[DFT-r2SCAN] trigonal CuS2Sc (space group P3m1, trigonal): energy above hull = 0.0 meV/atom, cohesive energy = 4.95 eV/atom, density = 3.96 g/cm³
[DFT-HSE06] B6As (space group R-3m), (10-11) surface, ending in As over B, from the bulk band edges: electron affinity = 3.6 eV